Simulation summary

HSE06 gives Sc2TaFe in #44 a formation energy of 0.20 eV/atom.